Simulation summary

CsRbNa$_2$S$_2$ (No. 99)
functional: r2SCAN meta-GGA
electron effective mass: 0.30 electron masses

Ca$_4$TeSF$_4$ (No. 12)
functional: DFT (PBEsol)
electron effective mass: 0.59 electron masses

KRb2Nb3O9 (P3m1)
functional: v2-sregTM
electron effective mass: 1.09 electron masses

BaLa$_2$S$_4$ (No. 227)
functional: r2SCAN+D4
electron effective mass: 0.67 electron masses

AuPS$_2$ (No. 6)
functional: vdW-DF2
electron effective mass: 0.40 electron masses

Ti2Si3C5 (P3m1)
functional: SCAN
electron effective mass: 0.68 electron masses

Mg$_2$AsP$_3$ (No. 5)
functional: DFT (PBEsol)
electron effective mass: 0.17 electron masses

Ca$_3$Sn$_2$GeTe$_6$ (No. 1)
functional: optB88-vdW
remark: doubtful
electron effective mass: 0.24 electron masses